Simulation summary

Q: What does r2SCAN+rVV10 give for rhombohedral WTeSe [R3m, no. 160]?
A: The volume is 23.1 Å³/atom.

Task: estimate the r2SCAN+rVV10 result for the tetragonal Ta₈Nb₈PbSe₇ (001) surface [P4mm, no. 99].
Answer: surface energy per unit area 0.30 J/m^2

Task: estimate the r2SCAN+rVV10 result for the monoclinic AcNbO₄ (100) surface [P2₁/c, no. 14].
Answer: surface energy per unit area 0.77 J/m^2

Q: What does r2SCAN+rVV10 give for the (112) surface of BaBe2As2 [I4/mcm]?
A: The ionization potential is 4.13 eV.